First-principles data

According to ωB97M-V//ωB97X-D3(BJ), the gas-phase dissociative electron attachment e⁻ + GaH2(NHtBu) → GaH2 + NHtBu⁻ (remark: not checked against measurements) has a thermodynamic threshold (T = 0 K) of 2.97 eV.

At the ωB97M-V//ωB97X-D3(BJ) level, the gas-phase dissociative electron attachment e⁻ + HfCl(NH2) → HfCl⁻ + NH2 (remark: not checked against measurements; the spin-orbit correction may lower a closed shell slightly too much) shows a thermodynamic threshold (T = 0 K) of 4.22 eV.

At the r2SCAN-D4//ωB97X-D3(BJ) level, Mo(CO)2⁻ formation from gaseous Mo(C2H4)(CO)2 by electron-induced dipolar dissociation with loss of C2H4⁺ (remark: not checked against measurements) shows a thermodynamic threshold (T = 0 K) of 10.77 eV.

According to CCSD(T)//ωB97X-D3(BJ), the gas-phase ion-pair formation e⁻ + iBu → C3H6⁺ + CH3⁻ + e⁻ (parent molecule: isobutyl radical) (remark: not checked against measurements) has a thermodynamic threshold (T = 0 K) of 10.53 eV.

According to B2GP-PLYP-D3(BJ)//ωB97X-D3(BJ), the gas-phase dissociative electron attachment e⁻ + Rh(acac)(C2H4)2 → Rh(C2H4)2⁻ + acac (acac: acetylacetonato) (remark: not checked against measurements) has a thermodynamic threshold (T = 0 K) of 2.66 eV.

At the ωB97M-V//ωB97X-D3(BJ) level, the gas-phase dissociative ionization e⁻ + PhCOOH → C7H5O (SMILES O=[C]c1ccccc1) + OH⁺ + 2 e⁻ (parent molecule: benzoic acid) shows a thermodynamic threshold (T = 0 K) of 17.66 eV.

At the r2SCAN-D4//ωB97X-D3(BJ) level, the gas-phase ion-pair formation e⁻ + RuMe(CO) → RuMe⁻ + CO⁺ + e⁻ (remark: not checked against measurements) shows a thermodynamic threshold (T = 0 K) of 15.51 eV.

At the r2SCAN-D4//ωB97X-D3(BJ) level, the gas-phase dissociative ionization e⁻ + GaMe3 → GaMe2⁺ + CH3 + 2 e⁻ (remark: not checked against measurements) shows a thermodynamic threshold (T = 0 K) of 8.98 eV.

According to r2SCAN-D4//ωB97X-D3(BJ), the gas-phase dissociative ionization e⁻ + InMe2(NEt2) → InMe2⁺ + NEt2 + 2 e⁻ (remark: not checked against measurements) has a thermodynamic threshold (T = 0 K) of 8.28 eV.

At the B2GP-PLYP-D3(BJ)//ωB97X-D3(BJ) level, the gas-phase dissociative ionization e⁻ + imidazole → C3H3N2⁺ (SMILES C1=CN=C[N]1) + H + 2 e⁻ (remark: this method's mean absolute error is over its lab check's limit) shows a thermodynamic threshold (T = 0 K) of 13.65 eV.

At the ωB97M-V//ωB97X-D3(BJ) level, the gas-phase dissociative electron attachment e⁻ + SiMe(NMe2)2 → SiMe(NMe2) + NMe2⁻ (remark: not checked against measurements) shows a thermodynamic threshold (T = 0 K) of 1.63 eV.

According to ωB97M-V//ωB97X-D3(BJ), the gas-phase dissociative electron attachment e⁻ + Y(SMe)3 → Y(SMe)2 + SMe⁻ (remark: not checked against measurements) has a thermodynamic threshold (T = 0 K) of 2.07 eV.

According to r2SCAN-D4//ωB97X-D3(BJ), the gas-phase dissociative ionization e⁻ + Sb(OEt)3 → Sb(OEt)2⁺ + OEt + 2 e⁻ (remark: not checked against measurements; a structure keeps a stray imaginary mode) has a thermodynamic threshold (T = 0 K) of 9.79 eV.

According to r2SCAN-D4//ωB97X-D3(BJ), the electron-induced dipolar dissociation of gaseous CFBrI2 into I⁻ and CFBrI⁺ (remark: not checked against measurements) has a thermodynamic threshold (T = 0 K) of 6.49 eV.

According to r2SCAN-D4//ωB97X-D3(BJ), RhBr(CO)⁻ formation from gaseous RhBr(CO)2 by electron-induced dipolar dissociation with loss of CO⁺ (remark: not checked against measurements) has a thermodynamic threshold (T = 0 K) of 13.22 eV.

At the CCSD(T)//ωB97X-D3(BJ) level, the gas-phase dissociative electron attachment e⁻ + InH2Me → InH2 + CH3⁻ (remark: not checked against measurements) shows a thermodynamic threshold (T = 0 K) of 2.68 eV.